DFT results

| formula | space group | system | method | result |
|---|---|---|---|---|
| Cr2O3 | R-3c | neutral Cr interstitial, 40-atom cell | DFT (PBEsol) | largest displacement magnitude among host-lattice atoms 0.190 Å |
| η2-AlCu | C2/m | neutral Al vacancy (next to 3 Al and 8 Cu), 30-atom cell | r²SCAN+D4 | electronic density of states near the Fermi level (within about 0.4 eV) 0.230 states/eV per atom |